First-principles data

With RPBE+D3, we obtain for an isolated sheet of BiSbSTe2 (remark: doubtful) an E_vac − E_VBM of 5.12 eV.
With DFT-HSE06, we obtain for an isolated sheet of MoSTe (two layers, parallel, Te over S) (remark: doubtful) an E_vac − E_VBM of 6.30 eV.
With DFT-PBEsol, we obtain for an isolated sheet of HfSSe (two layers, parallel, S over S) an E_vac − E_VBM of 5.72 eV.
Calculations on a sheet of GaSe (two layers, parallel, Se over Se) with DFT (LDA) yield an E_vac − E_VBM of 5.58 eV.